DFT results

Crystal	Symmetry	System	Functional	Electron affinity (EA) [eV]
AsGa₂P	No. 156	(112̄0) surface, t_film = 7.8 Å	HSE06@PBE	3.55